{"formula": "SnZnSi₂O₇", "sg": "C2", "xc": "mBJ", "average electron effective mass [m_0]": 0.49}
{"formula": "ZnCdTe₂", "sg": "R3m", "case": "+2.25% shear strain between [1-100] and [11-20]", "xc": "revPBE+D3(BJ)", "average electron effective mass [m_0]": 0.08}
{"formula": "zinc-blende AlP", "case": "-1.6% biaxial strain in the (001) plane", "xc": "PBEsol+D3(BJ)", "average electron effective mass [m_0]": 0.31}
{"formula": "O3-NaRhO2", "sg": "R-3m", "case": "-3% biaxial strain in the (0001) plane", "xc": "GGA-PBEsol", "average electron effective mass [m_0]": 0.75}
{"formula": "Pb2BiTaO6", "sg": "R-3", "xc": "mBJ", "average electron effective mass [m_0]": 0.69}
{"formula": "PtNa₂O₃", "sg": "Fddd", "case": "-3% biaxial strain in the (001) plane", "xc": "r²SCAN", "remark": "doubtful", "average electron effective mass [m_0]": 1.63}
{"formula": "Ge₂STe", "sg": "Pm", "xc": "GLLB-SC", "average electron effective mass [m_0]": 0.25}
{"formula": "ZrGeSi2O8", "sg": "C2/m", "xc": "MS2", "average electron effective mass [m_0]": 0.86}
{"formula": "Ca₄GeN₄", "sg": "P2₁/c", "case": "-3% biaxial strain in the (010) plane", "xc": "GGA-PBEsol", "average electron effective mass [m_0]": 0.37}
{"formula": "Zn₇MgTe₈", "sg": "Pm", "case": "+0.8% uniaxial strain along [100]", "xc": "GGA-PBEsol", "average electron effective mass [m_0]": 0.10}
{"formula": "Ge₂SnZrO₆", "sg": "Fm-3m", "xc": "r2SCAN+rVV10", "average electron effective mass [m_0]": 0.31}
{"formula": "GaScO₃", "sg": "Pm-3m", "xc": "optB88-vdW", "average electron effective mass [m_0]": 0.70}